Calculated properties

compound, space group, system, method, remark, result
AuH3Rb4, Fmmm, -, MS0, doubtful: it includes the strain energy of another functional's geometry, heat of formation -0.22 eV per atom
Freon 12, Fdd2, at 1 GPa, r2SCAN+D3(BJ), -, calculated bandgap energy 6.11 eV
MoTa2Ti, P4/mmm, -, PBEsol, -, density of states within about 0.2 eV of the Fermi energy 1.358 states/eV per atom; mean carrier speed at the Fermi energy 3.939 10⁵ m/s; arithmetic mean of the Voigt and Reuss shear moduli 37.07 GPa; Hill-averaged Young's modulus 104.3 GPa; energy relative to the Immm phase 10.98 meV per atom; VRH Poisson's ratio 0.407
Cu4NiAl5, P4/mmm, -, HSE06, -, calculated bandgap energy 0.00 eV